Calculated properties

We ran r²SCAN on KNiPaS<sub>4</sub> in P-1 and found that its mean electron mass is 21.00 m_e.
We ran r2SCAN+rVV10 on AsInRb in C2/m and found that its mean electron mass is 0.27 m_e.
We ran r2SCAN+U on FO<sub>5</sub>V<sub>3</sub> in P2/m and found that its mean electron mass is 3.50 m_e.
We ran r2SCAN+rVV10 on C<sub>13</sub>H<sub>18</sub>Cl<sub>2</sub>FeN<sub>4</sub>O in P1 and found that its mean electron mass is 39.00 m_e.
We ran r2SCAN+U on Cu3Ni(OH)6Br2 in R-3m and found that its mean electron mass is 15.00 m_e.
When CsPbS<sub>2</sub>Tl in C2/m is calculated with r2SCAN+rVV10, the mean electron mass is 0.48 m_e.
We ran r2SCAN+rVV10 on OsO2F3 in Pc and found that its mean electron mass is 21.00 m_e.
When Ba<sub>3</sub>In<sub>4</sub>O<sub>9</sub> in R32 is calculated with r²SCAN, the mean electron mass is 0.28 m_e.
When As<sub>2</sub>Br<sub>9</sub>Cs<sub>3</sub> in P-3m1 is calculated with r2SCAN+rVV10, the mean electron mass is 0.38 m_e.
We ran r2SCAN+rVV10 on CuLaSSe<sub>2</sub>Sr in Cmcm and found that its mean electron mass is 0.66 m_e.
When Mg<sub>3</sub>Ni<sub>5</sub>O<sub>8</sub> in R-3m is calculated with r2SCAN+U, the mean electron mass is 1.70 m_e.
We ran r2SCAN+rVV10 on Na<sub>2</sub>Sc<sub>2</sub>Se<sub>6</sub>U in C2/m and found that its mean electron mass is 12.00 m_e.
When FN<sub>2</sub>Rb<sub>2</sub> in C2/m is calculated with r²SCAN, the mean electron mass is 1.80 m_e.
We ran r²SCAN on KNaO<sub>8</sub>Re<sub>2</sub> in C2/m and found that its mean electron mass is 5.70 m_e.
When AsCsKNa in P-3m1 is calculated with r2SCAN+rVV10, the mean electron mass is 0.19 m_e.
When SrVI4 in C2/m is calculated with r2SCAN+U+rVV10, the mean electron mass is 2.60 m_e.
We ran r²SCAN on CaO<sub>4</sub>PRb in P2<sub>1</sub>/m and found that its mean electron mass is 0.51 m_e.
When As<sub>2</sub>CaSr<sub>2</sub> in Ibam is calculated with r2SCAN+rVV10, the mean electron mass is 0.25 m_e.
We ran r²SCAN on KNpO<sub>5</sub>Sr<sub>2</sub> in Immm and found that its mean electron mass is 33.00 m_e.
When C<sub>13</sub>H<sub>11</sub>NO<sub>3</sub>S in P-1 is calculated with r2SCAN+rVV10, the mean electron mass is 44.00 m_e.
We ran r²SCAN on Cr<sub>5</sub>GaS<sub>8</sub> in Cm and found that its mean electron mass is 3.20 m_e.
We ran r²SCAN on ordered MgSe<sub>0.8</sub>S<sub>0.2</sub> in Immm and found that its mean electron mass is 0.32 m_e.
We ran r²SCAN on NbO<sub>2</sub> in I4<sub>1</sub>/a and found that its mean electron mass is 0.82 m_e.
We ran r2SCAN+U on SrTb2Fe2O7 in P42/mnm and found that its mean electron mass is 14.00 m_e.
We ran r2SCAN+U on GdCrRuO6 in Cc and found that its mean electron mass is 21.00 m_e.
When O<sub>12</sub>P<sub>4</sub>Ti in C2/c is calculated with r²SCAN, the mean electron mass is 16.00 m_e.
When C<sub>7</sub>H<sub>4</sub>AgNO<sub>5</sub> in P2<sub>1</sub>/c is calculated with r2SCAN+rVV10, the mean electron mass is 2.20 m_e.
When C13H13ClN2O2 in P21 is calculated with r2SCAN+rVV10, the mean electron mass is 4.80 m_e.
We ran r²SCAN on BaO<sub>6</sub>PaU in P-31c and found that its mean electron mass is 4.90 m_e.
When Li<sub>4</sub>S<sub>8</sub>SmY<sub>3</sub> in R-3m is calculated with r²SCAN, the mean electron mass is 0.53 m_e.
We ran r2SCAN+rVV10 on Dy<sub>2</sub>Na<sub>3</sub>PmTe<sub>6</sub> in C2/m and found that its mean electron mass is 0.45 m_e.
We ran r2SCAN+rVV10 on Ba<sub>3</sub>Cl<sub>8</sub>Sn in I4/mmm and found that its mean electron mass is 1.10 m_e.